DFT results

1. LaNdO2Te (I4mm), elements: La and Nd: HSE lowest La–Nd antisite pair formation energy 0.00 eV